First-principles data

An O atom (neighbours Ga at 1.83 Å (which has 4 O), Ga at 1.84 Å (4 O), In at 2.25 Å (6 O); 2.84 Å from the defect) at interstitial H (charge -1; as H on metal; nearest metals In at 1.7 Å, Zn at 2.5 Å, Ga at 2.7 Å, Ga at 2.7 Å and Ga at 3.6 Å) in InGaZnO4 quenched into the amorphous state at 3 K ps⁻¹ was studied in r²SCAN (remark: not checked against measurements; a learned potential made the glass; usually not the lowest form at this charge; includes a lasting rearrangement of the glass; without the cell's charged background, about 0.2 eV higher per unit of positive charge; with the core hole its sign may differ), where its O 1s binding energy shift in the initial-state approximation, relative to the O mean in the pristine film equals -0.69 eV and its defect-induced initial-state shift in the O 1s binding energy of the same atom equals -1.13 eV.